{"compound": "Mn3FeF8", "space_group": "P2/m", "method": "GGA-PBEsol", "volume [Å³/atom]": 12.6}
{"compound": "FeCo2Pt", "space_group": "P2/m", "method": "LDA", "volume [Å³/atom]": 11.7}